[rVV10] C₄H₅NO₄S (P1̄), biaxially strained by +3% in the (001) plane: energy relative to the unstrained cell = 1.014 meV/atom, mean in-plane stress, positive in tension = 0.513 GPa
[MACE-MPA-0 (machine-learned potential)] cubic CsPbCl3 (Pm-3m), -3% biaxial strain in the (001) plane: energy relative to the unstrained cell = 12.44 meV/atom, mean in-plane stress, positive in tension = -1.884 GPa
[DFT-r2SCAN] PbTi₃O₇ (P2₁/m), under uniaxial strain of +1.5% in the [010] direction: energy relative to the unstrained cell = 1.842 meV/atom, uniaxial stress, positive in tension = 3.350 GPa
[MACE-MPA-0 (machine-learned potential)] arsenic triselenide, two-dimensional (2D) nanosheet, in-plane strain: +1.2%, biaxial: energy relative to the unstrained cell = 1.381 meV/atom, mean in-plane stress, positive in tension = 0.469 N/m